Simulation summary

1. ordered IrAsTe0.75Se0.25 (space group R3): TPSS hole mass (harmonic mean over directions) 0.334 m_e
2. CuLaO2 (space group P63/mmc): PBEsol+D3(BJ) (remark: doubtful) hole mass (harmonic mean over directions) 2.493 m_e
3. BaLa3N3O3Sr2 (space group Cm): SOGGA11 (remark: doubtful) hole mass (harmonic mean over directions) 1.214 m_e
4. GeSn3Te3Se (space group Amm2): HISS (remark: doubtful) hole mass (harmonic mean over directions) 0.057 m_e
5. Mg2O4Zr (space group C2/m): DFT (r2SCAN) hole mass (harmonic mean over directions) 0.992 m_e, shear modulus (Hill average) 63.56 GPa, Young's modulus (Hill average) 166.0 GPa, Poisson's ratio (Hill average) 0.306, longitudinal speed of sound in a polycrystal 7.775 km/s
6. AlGa2NP2 (space group I-4m2): rSCAN hole mass (harmonic mean over directions) 0.297 m_e
7. CdINaTe (space group R3m): DFT (LDA) (remark: doubtful) hole mass (harmonic mean over directions) 0.405 m_e
8. F6H3K2Na (space group C2/m): DFT (r2SCAN) (remark: doubtful) hole mass (harmonic mean over directions) 7.158 m_e
9. RbKHgTe (space group F-43m): DFT (r2SCAN) hole mass (harmonic mean over directions) 0.663 m_e
10. Ag2GeMgS4 (space group I-4): BEEF-vdW (remark: doubtful) hole mass (harmonic mean over directions) 0.773 m_e
11. Al2Cd2Te6Zn (space group P1): DFT (PBEsol) hole mass (harmonic mean over directions) 0.444 m_e, shear modulus (Hill average) 14.98 GPa, Young's modulus (Hill average) 38.59 GPa, Poisson's ratio (Hill average) 0.288, longitudinal speed of sound in a polycrystal 3.095 km/s
12. TlHGeF6 (space group P1): DFT (PBEsol) (remark: doubtful) hole mass (harmonic mean over directions) 2.166 m_e
13. SrPtSO6 (space group P312): BEEF-vdW hole mass (harmonic mean over directions) 3.357 m_e, shear modulus (Hill average) 50.92 GPa, Young's modulus (Hill average) 132.4 GPa, elastic constant C11 241.1 GPa, elastic constant C12 119.0 GPa
14. CdSn2Br6 (space group C2/m): rVV10 hole mass (harmonic mean over directions) 0.734 m_e, shear modulus (Hill average) 9.65 GPa, Young's modulus (Hill average) 25.21 GPa, highest zone-centre vibration of the computed cell 153.2 cm⁻¹, Poisson's ratio (Hill average) 0.306
15. B2NP (space group P3m1): GFN1-xTB (tight binding) hole mass (harmonic mean over directions) 0.366 m_e, shear modulus (Hill average) 174.3 GPa, Young's modulus (Hill average) 412.7 GPa, elastic constant C11 435.2 GPa, elastic constant C12 85.18 GPa
16. Bi2Cu2O2SSe (space group P4mm): DFT (LDA) hole mass (harmonic mean over directions) 0.556 m_e
17. Ca2AsPS6 (space group R3): SCAN hole mass (harmonic mean over directions) 1.653 m_e
18. Br3Cl3Ge2Sr (space group Cm): rVV10 hole mass (harmonic mean over directions) 1.243 m_e, highest zone-centre vibration of the computed cell 199.5 cm⁻¹
19. Cs2N2Se (space group R-3m): DFT (PBEsol) hole mass (harmonic mean over directions) 1.434 m_e, shear modulus (Hill average) 9.03 GPa, Young's modulus (Hill average) 22.60 GPa, elastic constant C11 26.29 GPa, elastic constant C12 10.55 GPa
20. Ag4O4PbSr (space group C2): AM05 hole mass (harmonic mean over directions) 1.347 m_e
21. ordered CdSiP0.5Sb0.5As (space group C2): HISS+SOC hole mass (harmonic mean over directions) 0.190 m_e, highest zone-centre vibration of the computed cell 476.9 cm⁻¹, energy of mixing from Cd2Si2PAs3 and Cd2Si2PSb3 in the C2 structure 9.910 meV/atom
22. GeO4Zr (space group I-4m2): AK13 hole mass (harmonic mean over directions) 4.693 m_e
23. Si5Sn (space group Cmc21): MGGAC hole mass (harmonic mean over directions) 0.337 m_e
24. CsHg2InSe4 (space group I222): vdW-DF3-opt2 (remark: doubtful) hole mass (harmonic mean over directions) 1.166 m_e
25. ordered Cs2CaTe0.5S1.5 (space group Cm): HSE12 hole mass (harmonic mean over directions) 1.355 m_e, highest zone-centre vibration of the computed cell 297.5 cm⁻¹, energy of mixing from Cs2CaTe2 and Cs2CaS2 in the Ibam structure 4.949 meV/atom
26. Al2As2GaP (space group I-4m2): DFT (PBEsol) hole mass (harmonic mean over directions) 0.228 m_e, shear modulus (Hill average) 42.75 GPa, Young's modulus (Hill average) 108.0 GPa, elastic constant C11 142.3 GPa, elastic constant C12 30.67 GPa
27. BaSb2Te4 (space group R-3m): r2SCAN+rVV10 hole mass (harmonic mean over directions) 0.246 m_e
28. Li5O6Rb (space group Imm2): DFT (r2SCAN) hole mass (harmonic mean over directions) 2.911 m_e
29. Br6Cu2Te (space group R-3): optPBE-vdW (remark: doubtful) hole mass (harmonic mean over directions) 2.258 m_e
30. Li3O4P (space group P-3m1): rVV10 (remark: doubtful) hole mass (harmonic mean over directions) 3.264 m_e
31. ordered Cd0.5Hg0.5Be2S3 (space group P3m1): MGGAC hole mass (harmonic mean over directions) 0.840 m_e
32. ordered YTlS0.5Se1.5 (space group P3m1): DFT (r2SCAN) hole mass (harmonic mean over directions) 0.314 m_e